DFT results

TASK gives V_O with H and F added, near the amorphous Al2O3/amorphous SiO2 interface (d_int = 1.2 Å (in a-Al2O3, from interface #1)) (remark: one site in one model; shallow levels aren't counted; includes a wider rearrangement of the stack) a stable charge with the Fermi level at the VBM of amorphous Al2O3 of 2 e and a stable charge with the Fermi level at the CBM of amorphous Al2O3 of 0.00 e.